Simulation summary

An O atom (bonded to 1 Ga and 3 Zn; 2.85 Å from the defect) at interstitial H (charge -1; as a hydroxyl; nearest metals Zn at 2.2 Å, Ga at 2.3 Å, Zn at 2.5 Å, Zn at 2.6 Å and Zn at 2.7 Å) in gallium zinc oxide (amorphous, 1 Ga per 5 Zn) was studied in HSE06 on r2SCAN geometries (remark: such values missed their lab check; a learned potential made the glass; metals trap two of the electrons, and in HSE06 such forms are almost never as stable as charge +1; includes a lasting rearrangement of the glass; the sign means little, as η is near 1), where its quadrupole coupling C_Q of ¹⁷O equals 2.94 MHz.

Within r²SCAN, interstitial hydrogen close to the interface of o-Hf0.5Zr0.5O2(100) with amorphous Al2O3 (2.5 Å into the amorphous Al2O3 from interface 2, bonded to 1 O at charge +1, bonded to 2 Al at charge -1) (remark: one site in one model; one charge is only metastable; the same calculation in HSE06 missed its lab check) is found to have a transition level above valence band of orthorhombic Hf0.5Zr0.5O2 (+1/0) of 5.08 eV.

Within PBEsol on rescaled r2SCAN geometries, a F interstitial defect (F(i)) in Rh (No. 225) (most stable site, F next to 4 Rh, F taken from F2 gas) (remark: not checked against measurements) is found to have a solution energy (without zero-point energy) of 3.06 eV and a solution energy (with zero-point energy from r2SCAN) of 3.12 eV.

Within HSE06 ΔSCF on r2SCAN+rVV10 geometries, a surface Al atom (bonded to 3 N, and to N of the adsorbate; 0.1 Å above the adsorbate-free surface's top heavy atom) beside the adsorbed product of the step SiMe3(NMe2) → SiMe3* + NMe2* on bare AlN(10-10) (coverage 1.08 per nm²) (remark: its lab check passed, but had no case like this; its calibration, in a metal, may not carry over; the product may have lower forms) is found to have a core-level Al 2p3/2 binding energy (from the vacuum level of the adsorbate-free surface, calibrated to one measured line) of 77.78 eV.

Within r²SCAN, Ca/Nb co-substituted HfO2 (monoclinic, P21/c) with cation fractions of 3.12% and 6.25%, respectively (stress-free, one quasi-random Hf29Nb2CaO64 cell) (remark: not checked against measurements) is found to have a mean optical permittivity of 4.64.

Si-terminated PtSi(011) slab (axes b < a < c) carrying adsorbed SiO was studied in rev-vdW-DF2 (remark: this method missed its lab check), where its adsorption energy (negative if bound) equals -2.61 eV and its formation energy (against H2O(g), SiH4(g) and H2(g)) equals -1.30 eV.

Zn on the Ga site neighboring an Al substitutional on Ga (Zn(Ga)–Al(Ga)) in indium gallium zinc oxide (InGaZnO4) (No. 10) (Ga and Zn ordered in rows, charge 0, spin 1/2, about Cs symmetry, nucleus: In with 6 O at 2.15 to 2.27 Å, 3.12 Å from the atom with the most spin) was studied in PBEsol on HSE06 geometries (remark: the isotropic part lacks core polarization), where its isotropic ¹¹⁵In hyperfine coupling a equals -20.7 MHz and its axial ¹¹⁵In hyperfine coupling b (A∥ = a + 2b) equals -0.39 MHz.

Within transition-state theory on PBE0-D3(BJ) with Lindemann falloff, the gas-phase reaction Mo((CH3)3CN)2(N(CH3)2)2 → MoH((CH3)3CN)2(N(CH3)2) + CH3NCH2 (remark: the same calculation in ωB97M-V missed its lab check on main-group rates) is found to have a log10 of the rate constant in s⁻¹ (300 °C, in 100 Pa of N2) of -6.0.

Within r²SCAN, Al at the Σ5 (310)[001] symmetric tilt grain boundary in fcc Ir (substituting on the most compressed Ir site, one solute atom per 0.94 nm²) (remark: this method missed its lab check) is found to have a segregation energy from a substitutional site in bulk Ir (negative if bound) of -0.08 eV.

pseudomorphic W on bare TiN(111), ending in Ti was studied in PBEsol (remark: the same calculation in r2SCAN+rVV10 missed its lab check on wetting; the slab's magnetism may be an artefact), where its energy per atom to add monolayer 1 from the unstrained bulk metal (negative if it wets) equals 0.92 eV, its energy per atom to add monolayer 2 from the unstrained bulk metal equals 0.09 eV, its energy per atom to add monolayer 3 from the unstrained bulk metal equals 0.49 eV, its change in surface energy from the first monolayer, against the bulk metal equals 1.90 J/m² and its binding energy per atom of the first monolayer against free atoms (positive if bound) equals 8.23 eV.

A Ru atom (bonded to 8 C) of intact adsorbed RuCpEt(CO)2 on Ru(0001), with a quarter layer of O in hcp hollows (2×2) (coverage 0.99 per nm²) was studied in r2SCAN on r2SCAN+rVV10 geometries (remark: at best metastable, as a reacted form is lower), where its Bader charge of Ru (ground state) equals 0.69 e, its Bader charge of Ru (with the core hole, counting its charge) equals 0.31 e and its adsorbate's gain of Bader electrons with the core hole (which overstates the charge transfer) equals 0.98.

the reactant complex (RC) of the protolysis InCl3(g) + N2H4(g) → In(NH2NH)Cl2(g) + HCl(g) (singlet) was studied in PBE0-D3(BJ)//ωB97X-D3(BJ) (remark: not checked against measurements), where its enthalpy at 298 K relative to the separated reactants equals -124.6 kJ/mol.

Within CCSD(T) with measured sublimation enthalpies, the reaction Mo((CH3)3CN)2Cl2(g) + 1/2 O2(g) → Mo(s) + 2 CH3C(CH3)NH(g) + 1/2 C2H4(g) + CO(g) + 2 HCl(g) is found to have a reaction enthalpy at 298 K of 0.84 eV.

Within r2SCAN+rVV10, a free-standing (011) film of 3 cation layers cut from non-polar orthorhombic (Pbcn) HfO2 (indexed on a 4.9 × 5.7 × 5.2 Å cell, bare) (remark: this method missed its lab check; the film left that phase as it relaxed, and what it became depends on the search) is found to have a change from the bulk in the spacing between cation layers 1 and 2 (counted from the surface, mean of both faces) of -18.4 %.

Within HSE06 on r2SCAN geometries, SiGe (F-43m) with Bi on 1.56% of the Si sites (3.7×10²⁰ cm⁻³) (ordered alloy, periodic array of neutral dopants, at the undoped r2SCAN lattice, no spin-orbit coupling) (remark: not checked against measurements) is found to have a Fermi level above the conduction band edge (undoped host with as many electrons in jellium) of 0.156 eV.

WF6 adsorbed on a full inhibitor layer of bis(dimethylamino)dimethylsilane (bound by SiMe2(NMe2)2 + H* → SiC4H12N* + C2H7N; 1.8 per nm²), less one molecule per cell, on amorphous Al2O3 with 7.2 OH per 100 Å² of surface (1.11 nm² cell) was studied in transition-state theory on HSE06-D3(BJ)//r2SCAN+rVV10 (remark: not checked against measurements; one patch of a glass that a learned potential made; the slab has a lower form; with estimated vibrations), where its Arrhenius activation energy of molecular desorption (400 °C) equals 1.00 eV, its log10 of the rate constant of molecular desorption in s⁻¹ (250 °C) equals 8.1, its log10 of the rate constant of molecular desorption in s⁻¹ (400 °C) equals 10.2 and its log10 of the rate constant of molecular desorption in s⁻¹ (550 °C) equals 11.6.